Simulation summary

rev-vdW-DF2 gives Ru(Me-amd)2(CO)2 adsorbed on Ru(10-15) precovered with 5.9 O per nm² (1.69 nm² cell, Me-amd: N,N'-dimethylacetamidinate) (remark: the layer rearranges into a higher form than its reference, and a lower one may exist; the search may have missed a lower arrangement of the layer) a shortest Ru(adsorbate)–Ru(surface) bond length of 2.79 Å, a minimum adsorbate–surface N–Ru distance of 2.04 Å, a minimum adsorbate–surface C–Ru distance of 2.01 Å, a maximum Ru-N bond length within the adsorbate of 2.33 Å, a maximum C-N bond length within the adsorbate of 1.48 Å and a C-C bond length of the adsorbed species of 1.50 Å.